DFT results

Crystal, Space group, Case, Functional, Remark, Result
orthorhombic NbS8W3, Pmm2, ε_biax = +3.6% in the (010) plane, DFT-LDA, -, average DOS within approximately ±0.4 eV of the Fermi level 0.215 states/eV per atom
Cd2Re2O7, Fd-3m, -, r²SCAN, -, average DOS within approximately ±0.4 eV of the Fermi level 0.259 states/eV per atom; DOS spin polarization near EF 63.06 %; max. atomic spin moment ms 1.633 μ_B
orthorhombic Al8CuRh2Ta, Cmmm, -, PW91, -, average DOS within approximately ±0.4 eV of the Fermi level 0.406 states/eV per atom
Bi2Te, P-3m1, +0.75% biaxial strain in the (0001) plane, GGA-PBE, doubtful, average DOS within approximately ±0.4 eV of the Fermi level 0.547 states/eV per atom
Ni (nickel), -, ferromagnetic, GGA-PBE, "doubtful: the average over energy may be far from the value at the Fermi level itself, and can even change the other way", average DOS within approximately ±0.4 eV of the Fermi level 1.550 states/eV per atom; DOS spin polarization near EF -68.44 %
monoclinic Hf5N6Zr, C2/m, ε_biax = -3% in the (001) plane, WC, -, average DOS within approximately ±0.4 eV of the Fermi level 0.283 states/eV per atom
tetragonal GeMoSi7W3, I4mm, -, r²SCAN, -, average DOS within approximately ±0.4 eV of the Fermi level 0.116 states/eV per atom
monoclinic ordered PdTe0.5Se1.5, P21, ε_biax = +0.8% in the (010) plane, GGA-PBEsol, -, average DOS within approximately ±0.4 eV of the Fermi level 0.562 states/eV per atom; E(ε) − E(0) 0.828 meV per atom; average in-plane stress (tensile positive) 0.762 GPa
monoclinic NbO8TiV2, Pm, ε_biax = -1% in the (010) plane, GGA-PBEsol, -, average DOS within approximately ±0.4 eV of the Fermi level 0.374 states/eV per atom; DOS spin polarization near EF 73.13 %; max. atomic spin moment ms 1.202 μ_B; E(ε) − E(0) 2.526 meV per atom; average in-plane stress (tensile positive) -2.172 GPa
monoclinic Hf3NbO8, P2/m, "uniaxial strain ∥ [010]: +3%, transverse dimensions constant", r²SCAN, doubtful, average DOS within approximately ±0.4 eV of the Fermi level 0.265 states/eV per atom
rhombohedral SiTiV, R3m, under 3 GPa, GGA-PBEsol, -, average DOS within approximately ±0.4 eV of the Fermi level 0.934 states/eV per atom
orthorhombic FeNi6Pt, Cmcm, ε_biax = -0.75% in the (010) plane, GGA-PBE, -, average DOS within approximately ±0.4 eV of the Fermi level 1.118 states/eV per atom; DOS spin polarization near EF -55.99 %; max. atomic spin moment ms 2.844 μ_B